* bare Co(0001), surface Co atom (bonded to 9 Co, and to In of the adsorbate; level with the adsorbate-free surface's top heavy atom; one of 2 alike) beside the adsorbed product of the step InMe3 → InMe2* + Me*, coverage 1.19 per nm²: r²SCAN ΔSCF on r²SCAN+rVV10 geometries (remark: its lab check passed, but had no case like this; its calibration, in a metal, may not carry over; the product may have lower forms; about the mean of a spin-split line) Co 2p3/2 core-level binding energy relative to EF (calibrated against one experimental peak) 778.36 eV